Simulation summary

Task: estimate the HSE06 result for a Nb_{Zr}-Sr_{Zr} pair in baddeleyite (ZrO2) (remark: the host may rearrange around Sr_Zr(0)).
Answer: E_bind (neutral pair from neutral constituents, positive if bound) 2.75 eV

Task: estimate the HSE06 result for a Ba_{Hf}-Nb_{Hf} pair in monoclinic HfO2 (remark: the host may rearrange around Ba_Hf(0)).
Answer: E_bind (neutral pair from neutral constituents, positive if bound) 2.70 eV

Task: estimate the PBE0 result for a Ca_{Al}-Zn_{Al} pair in alpha-Al2O3 (remark: the host may rearrange around Ca_Al–Zn_Al(+1)).
Answer: E_bind ((Ca_{Al}-Zn_{Al})• from Ca_{Al}• + Zn_{Al}×, positive if bound) 1.04 eV

Task: estimate the r2SCAN result for a Mg_{Ga}-Mg_{Ga} pair in β-Ga2O3.
Answer: E_bind ((Mg_{Ga}-Mg_{Ga})× from Mg_{Ga}× + Mg_{Ga}×, positive if bound) -0.12 eV, E_bind ((Mg_{Ga}-Mg_{Ga})′ from Mg_{Ga}′ + Mg_{Ga}×, positive if bound) -0.07 eV and E_bind ((Mg_{Ga}-Mg_{Ga})′′ from Mg_{Ga}′ + Mg_{Ga}′, positive if bound) -0.46 eV

Q: What does HSE06 give for a N_{O}-S_{O} pair in α-quartz SiO2 (P3221)?
A: The E_bind (EF at midgap, positive if bound) is 0.22 eV, the E_bind (EF at the CBM, positive if bound) is 0.22 eV and the E_bind (neutral pair from neutral constituents, positive if bound) is 0.20 eV.